Calculated properties

- Mg₄Ru₂CuAg (space group P4/mmm, no. 123), 3 + 3 superlattice: PET-OMAD-S (machine-learned potential) E_f 0.0 eV/atom